DFT results

When tetragonal AgLiCs2Cl4 (space group P4mm) is calculated with r²SCAN, the median photon energy of the optical transitions is 10.39 eV.
When trigonal InSiO3 (space group P-31m) is calculated with PBEsol, the median photon energy of the optical transitions is 8.439 eV.
We ran HLE16 on GaAlInN3 (space group Cc) and found that its median photon energy of the optical transitions is 7.590 eV.
We ran PBEsol on monoclinic SnMg3SSe3 (space group Cm) and found that its median photon energy of the optical transitions is 4.143 eV.
When monoclinic Bi4CaSrLi8 (space group P2/m) is calculated with DD-RSH-CAM, the median photon energy of the optical transitions is 3.327 eV.
We ran MS2 on wurtzite beryllium monoxide (space group P63mc) and found that its median photon energy of the optical transitions is 14.77 eV.
We ran HSE06 on ZnCd4Se2S3 (space group C2) and found that its median photon energy of the optical transitions is 6.728 eV and its mixing enthalpy with respect to I-4 ZnCd4Se5 and I-4 ZnCd4S5 is 3.769 meV/atom.
When orthorhombic InSc2F7 (space group Cmmm) is calculated with HSE06, the median photon energy of the optical transitions is 10.02 eV.
When monoclinic Sn2TeSeO10 (space group C2) is calculated with r²SCAN, the median photon energy of the optical transitions is 8.636 eV and the mixing enthalpy with respect to C2/c SnSeO5 and C2/c SnTeO5 is 7.277 meV/atom.
We ran r²SCAN on tetragonal ordered MgS0.75Te0.25 (space group P-4m2) and found that its median photon energy of the optical transitions is 6.818 eV.
When monoclinic CaPS3 (space group C2/m) is calculated with MS-B86bl, the median photon energy of the optical transitions is 6.857 eV.
We ran HSE06 on tetragonal SnCa4Te5 (space group I4/mmm) and found that its median photon energy of the optical transitions is 4.250 eV.
When monoclinic sodium metathioantimonite (space group C2/m) is calculated with TASK, the median photon energy of the optical transitions is 4.776 eV.
We ran HSE06 on NaAg3Al2B2S8 (space group C2) and found that its median photon energy of the optical transitions is 7.275 eV.
We ran revPBE0 on tetragonal TiCu4Te4 (space group I-42m) and found that its median photon energy of the optical transitions is 4.330 eV.
We ran MN12-SX on monoclinic SiSTe (space group P21/c) and found that its median photon energy of the optical transitions is 6.225 eV.